Calculated properties

step c-[CH₂CH₂CH₂CHCHCH](ad) → chd(ad) + H(ad) on the (110) facet of Mo, chd: 1,3-cyclohexadiene by RPBE//rev-vdW-DF2 (remark: not checked against measurements) -> surface reaction energy ΔE, each adsorbate in its own cell -0.27 eV
clean Ru(0001), reaction butanal → C4H7O* + H* (by C-H scission), 1.01 nm² supercell by rev-vdW-DF2//r2SCAN+rVV10 (remark: not checked against measurements) -> E(adsorbed products) − E(separated reactants), with the surface annealed -1.88 eV
a-Si₃N₄ with 4.3 NH₂/nm² and 4.3 NH/nm², reaction N-H* + HfCp(NMe2)3 → N-Hf(C5H5)(NMe2)2* + HNMe2 (HfCp(NMe2)3 = (cyclopentadienyl)tris(dimethylamido)hafnium) at a full inhibitor layer of acetic acid (bound by AcOH + NH2* → C2H3O2* + NH3; 4.3 per nm²), 1.16 nm² supercell by ωB97M-V//r2SCAN+rVV10 (remark: not checked against measurements; a spectator ligand has slipped on or left its metal; its edge-sharing tetrahedra may be unusually reactive; one patch of a glass that a learned potential made; the slab has a lower form) -> reaction energy from the separated reactants to the adsorbed products 0.92 eV
CH₃O* → CH₃* + O* on C49 TiSi₂(021) (Si-terminated, a < c < b setting) by RPBE//rev-vdW-DF2 (remark: not checked against measurements) -> surface reaction energy ΔE, each adsorbate in its own cell -1.06 eV
the reaction Ir(CH3C(O)CC(CH3)O)* → Ir* + CH3C(O)CC(CH3)O* on Ir(111) by optB88-vdW//rev-vdW-DF2 (remark: this method puts whole depositions too far uphill) -> surface reaction energy ΔE, each adsorbate in its own cell 0.27 eV
Ta(CH₃)₂Cl(ads) → Ta(CH₃)Cl(ads) + CH₃(ads) on TaSi₂(101̄2) with Si termination by optB88-vdW//rev-vdW-DF2 (remark: this method puts whole depositions too far uphill; the surface itself rearranges) -> surface reaction energy ΔE, each adsorbate in its own cell -0.56 eV
amorphous SiO₂ surface with an OH density of 4.1 nm⁻², reaction O-H* + SiH3(NiPr2) → O-SiH2(NiPr2)* + H2 (SiH3(NiPr2) = (diisopropylamino)silane), 1.45 nm² supercell by HSE06-D3(BJ)//r2SCAN+rVV10 (remark: not checked against measurements; one patch of a glass that a learned potential made; the gaseous product is hardly bound there; the slab has a lower form) -> reaction energy from the separated reactants to the adsorbed products -1.40 eV
the reaction CHCHCHO* → CCHCHO* + H* on Cu(111) by RPBE//rev-vdW-DF2 (remark: not checked against measurements) -> surface reaction energy ΔE, each adsorbate in its own cell 0.38 eV
elementary step SiFI* + * → SiI* + F* on CoSi₂(111) with Si termination by optB88-vdW//rev-vdW-DF2 (remark: not checked against measurements) -> surface reaction energy ΔE, each adsorbate in its own cell 0.26 eV
clean Si(001)-2×1, reaction SbH3(g) → SbH2* + H* (dissociative adsorption) at neighbouring atoms of two dimers in one row (bare Ge and bare Ge), 2.36 nm² cell by HSE06-D3(BJ)//r2SCAN+rVV10 (remark: not checked against measurements) -> ΔE_rxn from the separated reactants to the product -2.01 eV
clean (001) surface of silicon with 2×1 periodicity, reaction GeH2(g) → GeH2* (addition to dangling bonds; the Ge atom bridges the two sites) at neighbouring atoms of two dimers in one row (bare Si and bare Si), 2.36 nm² surface cell by rev-vdW-DF2//r2SCAN+rVV10 (remark: not checked against measurements; a state with two lone dangling bonds may have a lower, spin-polarized form) -> ΔE_rxn from the separated reactants to the product -2.52 eV
reaction CO* → C* + O* on Mo/N-terminated β-Mo2N(001) by optB88-vdW//rev-vdW-DF2 (remark: not checked against measurements) -> surface reaction energy ΔE, each adsorbate in its own cell -1.08 eV
the reaction C2H5* → CH3* + CH2* on W(110) by RPBE//rev-vdW-DF2 (remark: not checked against measurements) -> surface reaction energy ΔE, each adsorbate in its own cell -0.50 eV
the reaction CpH* → (Cp)* + H* on Al/Rh-terminated RhAl(110) by rev-vdW-DF2 (remark: not checked against measurements) -> surface reaction energy ΔE, each adsorbate in its own cell 0.06 eV
reaction Ru(dmbd)(CO)* → Ru(CO)* + dmbd* on Al-terminated RuAl(100), dmbd: 2,3-dimethylbutadiene by rev-vdW-DF2 (remark: this method puts whole depositions too far uphill) -> surface reaction energy ΔE, each adsorbate in its own cell 0.87 eV
reaction cyclo[C(CH2CH3)(Si)CHCHCHCH]* → (EtCp)* + Si* on Ni/Si-terminated NiSi(111) by RPBE//rev-vdW-DF2 (remark: not checked against measurements) -> surface reaction energy ΔE, each adsorbate in its own cell -0.74 eV